Calculated properties

crystal & case & theory & remark & segregation energy from the same sort of site in bulk NiAl (negative if bound) at the most stable site [eV] \\
\hline
substitutional S on the Ni site at the Σ7(321)[$\bar{1}$11] symmetric tilt grain boundary in CsCl-type NiAl & 1.09 solute atoms per nm² & r²SCAN & not checked against measurements & -1.66 \\